First-principles data

NiAs-type PdTe, (112̄0) surface plane, 6.3 Å film | LDA (remark: doubtful: it includes the strain energy of another functional's geometry) | surface energy 0.79 J/m2
Ta [Im3̄m], (001) surface plane, 4.9 Å film | r2SCAN (remark: doubtful: it includes the strain energy of another functional's geometry) | surface energy 2.67 J/m2; vs lab value: Ta (Im-3m): mean surface energy = 2.5 J/m² (at the melting point)
PdNiGeSi [Pmn2₁], (100) surface plane, 5.2 Å film | MACE-MPA-0 (machine-learned potential) | surface energy 1.30 J/m2
W2MoSi6 [C2/m], (110) surface, 8.5 Å film | revPBE (remark: doubtful: it includes the strain energy of another functional's geometry) | surface energy 2.20 J/m2
PtNi₂CuAl₆ [P3m1], (112̄0) surface plane, 6.1 Å film | PBEsol | surface energy 1.64 J/m2
Pb₃S₂Se [P3̄m1], (112̄0) surface plane, 6.3 Å film | BLYP (remark: doubtful: it includes the strain energy of another functional's geometry) | surface energy 0.35 J/m2
ordered Cd₀.₂Hg₀.₈Te [I4̄m2], (100) surface plane, 7.1 Å film | PBEsol+D3 | surface energy 0.39 J/m2
RuNi [P4/mmm], (101) surface, 8.5 Å film | PBEsol (remark: doubtful: it includes the strain energy of another functional's geometry) | surface energy 2.39 J/m2
NbWB₂ [Amm2], (010) surface plane, 8.0 Å film | LDA | surface energy 4.38 J/m2
Cu, (111) surface plane, 10.3 Å film | RPBE | surface energy 1.46 J/m2; vs lab value: Cu (Fm-3m): mean surface energy = 1.67 J/m² (solid-vapour, used for boundary data at 1065 C)
MgGeP2 [Pna21], (010) surface, 4.1 Å film | r2SCAN | surface energy 0.64 J/m2
wolframite NiWO₄, (001) surface plane, 5.0 Å film | PBE+U (remark: doubtful: it includes the strain energy of another functional's geometry) | surface energy 0.99 J/m2